DFT results

BaIn4O7 [Cmcm], (130) surface
functional: r2SCAN
valence band maximum below the vacuum level: 5.10 eV

Nb3Mn2Si3 [Cmcm]
functional: r2SCAN
modulus of rigidity (G): 104 GPa
tensile modulus: 259 GPa